First-principles data

r2SCAN+rVV10 gives tetragonal yttrium orthoniobate [I4₁/a] a net spin moment of 0.0 μB per atom.
r2SCAN meta-GGA predicts that Ta₂O₄ICl [Amm2] has a net spin moment of 0.0 μB per atom.
HSE06+D3 predicts that Li₃(NH₂)₂Br [C2] has a net spin moment of 0.0 μB per atom.
r2SCAN+rVV10 predicts that Li₉Zn₂Si₄ [R3m] has a net spin moment of 0.0 μB per atom.